Computed values

the aqueous cleavage of the Si-O bond of Si(OH)3-OAl(OH)2(H2O) (a cluster model of a silicate of Al) by HF2⁻ (3 further explicit waters, etchant at 1 mol/L, associative path) was studied in PBE0-D3(BJ)/SMD//B3LYP-D4 (remark: this method missed its lab check; the metal has fewer neighbors than in many solids, so may react far more easily than its film; the metal may hold too few waters; forms with a further bridge, which can be much lower, were left out), where its effective activation Gibbs energy at 25 °C (maximum rise above the lowest preceding minimum, reactants included) equals 57.2 kJ mol⁻¹ and its lg(k/s⁻¹) per bond from Eyring theory at 25 °C and c(etchant) = 1 mol/L equals 2.8. Nitrogen in an interstitial position (Nᵢ) in monoclinic hafnium oxide (M_tot = 1 μ_B at q = -2, M_tot = 0 μ_B at q = -3) was studied in HSE06 (remark: one charge is never the lowest (negative U); the same atoms are lower as another defect; the carrier changes its orbital on the way; the host also self-traps holes; from an extrapolated curve; such barriers missed their lab check, and real ones can be far lower), where its height of the crossing point above the initial-state minimum in the configuration coordinate diagram, hole capture at q = -3 equals 0.35 eV. Within ωB97M-V//ωB97X-D3(BJ), the gas-phase dissociation AlH(OEt)⁺ → Al(OEt)⁺ + H (remark: not checked against measurements) is found to have a dissociation energy D_0 of 3.41 eV. The reaction Hf(HCOO)3* + F* → Hf vacancy + HfF(HCOO)3(g) at a top Hf atom (originally bonded to 6 F) on amorphous-state HfF₄ (simulation cell with a 1.39 nm² cross-section parallel to the surface) was studied in ωB97M-V//r2SCAN+rVV10 (remark: not checked against measurements; one site of one small amorphous model), where its etch product desorption energy equals 4.10 eV.